First-principles data

| Formula | Symmetry | System | Method | Remark | Ionization potential (IP) [eV] |
|---|---|---|---|---|---|
| orthorhombic Pb2SBr2 | Cmcm | 2D slab, 1 layer | mBEEF | - | 5.81 |
| rhombohedral Bi2SSe2 | R3m | 2D slab, 2 layers | LDA | doubtful | 6.41 |